Calculated properties

Q: What does scalar-relativistic r2SCAN give for an isolated pair of neutral Cl and Ga atoms (lowest electronic state found, the interaction energy over the bare nuclei's repulsion) (remark: not checked against measurements)?
A: The Coulomb screening factor for atoms 0.2 Å apart is 0.261, the Coulomb screening factor for atoms 0.25 Å apart is 0.202, the Coulomb screening factor for atoms 0.3 Å apart is 0.156, the Coulomb screening factor for atoms 0.35 Å apart is 0.123, the Coulomb screening factor for atoms 0.4 Å apart is 0.0992 and the Coulomb screening factor for atoms 0.45 Å apart is 0.0817.